- methylated amorphous SiO₂ with 2.8 Si-CH₃/nm² and 1.4 OH/nm² (model of SiOCH), H2 adsorbed on a full inhibitor layer of (diethylamino)trimethylsilane (bound by SiMe3(NEt2) + H* → SiC3H9* + C4H11N; 0.7 per nm²), cell footprint 1.45 nm², gas pressure set to 10 Pa: transition-state theory on rev-vdW-DF2//r²SCAN+rVV10 (remark: r2SCAN+rVV10 missed its lab check on layers' densities and losses; one patch of a glass that a learned potential made; the slab may have a lower form) base-10 logarithm of the equilibrium fractional coverage of the intact adsorbate at 250 °C, without reactions -7.7